DFT results

Ag3SbF12 (P-1), (001) surface, ending in F over F and F, from the bulk band edges / DFT (r2SCAN) / EA 8.58 eV
Ge2ON2 (Cmc21), (110) surface, ending in GeN over O, from the bulk band edges / DFT (r2SCAN) / EA 3.89 eV
2H-SiC (P63mc), (11-20) surface, ending in SiC over SiC, from the bulk band edges / hybrid DFT (HSE06) / EA 3.06 eV; vs measured: SiC (4H, P63mc): electron affinity = 3.1 eV
Sr₂MgRhO₆ (No. 87), (101)-oriented surface, a half-occupied layer of Mg termination above O, from the bulk band edges / DFT (r2SCAN) / EA 4.20 eV
ScIn(BO3)2 (R-3), (10-17) surface, ending in half a plane of InO2 over BO, from the bulk band edges / DFT (r2SCAN) / EA 2.65 eV
Sb₂S₃ (No. 12), (100)-oriented surface, S termination above SbS, from the bulk band edges / r2SCAN+rVV10 / EA 4.27 eV
Na₃BeAlSi₂O₈ (No. 18), (011)-oriented surface, 2 O termination above Be, from the bulk band edges / hybrid DFT (HSE06) / EA 1.54 eV
LiCaMgSiN₃ (No. 12), (11-1)-oriented surface, CaN termination above LiMg, from the bulk band edges / DFT (r2SCAN) / EA -0.28 eV